{"compound": "IrNi2Zn3Zr3(10-10) slab", "space_group": "P-62m", "system": "18.3 Å film", "method": "DFT (LDA)", "remark": "doubtful: it includes the strain energy of another functional's geometry", "surface energy [J/m²]": 2.52}
{"compound": "InS2Sc", "space_group": "P63/mmc", "method": "PET-OMat-S (machine-learned potential)", "formation energy [eV per atom]": -1.32}
{"compound": "Bi2Cu2S4SeSr2Te", "space_group": "Amm2", "method": "AM05", "remark": "doubtful: it includes the strain energy of another functional's geometry", "formation energy [eV per atom]": -0.79}
{"compound": "Pd12VY3", "space_group": "P4/mmm", "system": "neutral vacancy on the Pd sublattice (v_Pd) (site 1 of 5), 32-atom cell, from the pure elements", "method": "N12", "remark": "doubtful: it includes the strain energy of another functional's geometry", "formation energy [eV]": 2.00}
{"compound": "ZrOTe", "space_group": "P4/nmm", "system": "sheet, 1 layer", "method": "r²SCAN+rVV10", "hole mass (harmonic mean over directions) [m_e]": 0.323}
{"compound": "Ru3Ir", "space_group": "P-6m2", "system": "(11-20) surface, 5.4 Å film", "method": "vdW-DF-cx", "density of states within about 0.2 eV of the Fermi level [states/eV per atom]": 1.483}
{"compound": "AsGa6P4Sb", "space_group": "P3m1", "system": "neutral vacancy on the P sublattice (V_P) (site 4 of 4), 36-atom cell", "method": "MS-PBEl", "remark": "doubtful", "net spin moment of the cell [μB]": 1.001, "largest spin moment on one atom [μB]": 0.110}
{"compound": "AgAlSnSe4", "space_group": "Imma", "system": "Hg substituting for Al, 1 in 4", "method": "N12", "substitution energy [eV]": 2.35}